Calculated properties

1. surface reaction BHOC(CH3)(CHC(CH3)(O))_ads → acac_ads + BH_ads on Pt(111), acac: acetylacetonate: optB88-vdW//rev-vdW-DF2 (remark: not checked against measurements) reaction energy E_rxn, non-interacting separate adsorbates 0.55 eV
2. hafnium silicate (I4_1/amd, no. 141), Hf-site Sb, charge -2, spin 1/2, about D2d symmetry, nucleus: Si with 4 O at 1.61 to 1.63 Å, 3.66 Å from the atom with the most spin, mean of 4 alike: hybrid DFT (HSE06) (remark: this charge is never the stable one) N↑ − N↓ in the atom's Voronoi cell 0.000 electrons
3. α-cristobalite SiO2(101) surface with 4.9 single silanol groups/nm², reaction O-H* + ZrBr4 → O-ZrBr3* + HBr (first ligand exchange), 1.63 nm² cell: HSE06-D3(BJ)//r²SCAN+rVV10 (remark: r2SCAN+rVV10 missed its lab check on barriers) energy barrier relative to the adsorbed reactants 0.71 eV, E_TS relative to the separated reactants -0.52 eV, ΔE‡_rev (from an intermediate) 0.68 eV, overall barrier for reaction and desorption, taken as the largest uphill energy difference from any earlier to any later state 0.71 eV
4. monoclinic hafnium oxide (P2_1/c, no. 14), H–Y complex (H_{i}–Y_{Hf}), charge -1, spin 1/2, about C1 symmetry, nucleus: Y with 7 O at 2.15 to 2.35 Å and 1 H at 2.73 Å, part of the defect, 4.23 Å from the atom with the most spin: r²SCAN on HSE06 geometries (remark: hardly checked against measurements for such a metal; this charge is never the stable one; the isotropic part lacks core polarization) ⁸⁹Y isotropic hyperfine coupling constant 0.03 MHz, A_dip(⁸⁹Y) (A∥ = A_iso + 2A_dip) -0.03 MHz
5. reactant complex (RC) of the protolysis Al(C2H5)2Cl(g) + HCl(g) → Al(C2H5)Cl2(g) + C2H6(g), singlet: ωB97M-V//ωB97X-D3(BJ) (remark: not checked against measurements) H(298 K) − ΣH(free reactants, 298 K) -30.9 kJ mol⁻¹
6. gaseous AlMe2, name: dimethylaluminium: binary-encounter-Bethe (BEB) theory on G0W0 levels//ωB97X-D3(BJ) (remark: not checked against measurements) electron-impact total ionization cross section (TICS) at 50 eV 10.3 Å², electron-impact total ionization cross section (TICS) at 70 eV 10.4 Å², electron-impact total ionization cross section (TICS) at 100 eV 9.69 Å², electron-impact total ionization cross section (TICS) at 200 eV 7.27 Å², electron-impact total ionization cross section (TICS) at 500 eV 4.09 Å², electron-impact total ionization cross section (TICS) at 1000 eV 2.43 Å²
7. ScAl (Pm-3m), Li migration by the vacancy mechanism, on Sc's site, paired with a vacancy of Sc: DFT (r2SCAN) (remark: this method missed its lab check; the whole cell distorts, so it may depend on the cell's size; an upper bound) activation energy of diffusion at a fixed vacancy concentration 1.73 eV
8. α-alumina (R-3c, no. 167), Al-site Bi, net spin 1 μB at charge +1 and 0 μB at charge 0: HISS (remark: such values missed their lab check) ΔE_rel at q = +1, initial geometry q = 0 1.25 eV, electron–phonon coupling strength (Huang–Rhys factor) in charge state +1, from the geometry of charge state 0 25, effective mode energy in charge state +1, one-dimensional +1/0 configuration coordinate 39 meV, ΔE_rel at q = 0, initial geometry q = +1 1.37 eV, electron–phonon coupling strength (Huang–Rhys factor) in charge state 0, from the geometry of charge state +1 28, effective mode energy in charge state 0, one-dimensional +1/0 configuration coordinate 40 meV